Calculated properties

r2SCAN+rVV10 gives a free-standing (110) slab of monoclinic (P21/c) Hf0.5Zr0.5O2 with 8 cation layers (layered Hf/Zr ordering, 3 adsorbed HF per face, 38 Å² surface cell) (remark: not checked against measurements) a surface energy (mean of both faces, relative to the crystal and free HF at 0 K) of -0.9 J/m2, an energy relative to the bulk monoclinic (P21/c) phase and free HF at 0 K of -261.6 meV per cation, an energy of the crystal that it was cut from relative to the bulk monoclinic (P21/c) phase of 0.4 meV per cation and an energy change from the bare film (per HF taken up, negative if favorable) of -2.132 eV. one-shot HSE06 on r2SCAN+rVV10 orbitals and geometries predicts that a substrate-free film of 10 cation planes cut parallel to (110) from a halite-type AlN crystal (Fm-3m) (2×2 in-plane cell, uptake of 2 H2O per face per 46 Å²) (remark: the same calculation in r2SCAN+rVV10 missed its lab check) has a surface energy (mean of both faces, relative to the crystal and free H2O at 0 K) of 0.4 J/m2 and an energy change from the bare film (per H2O taken up, negative if favorable) of -4.445 eV.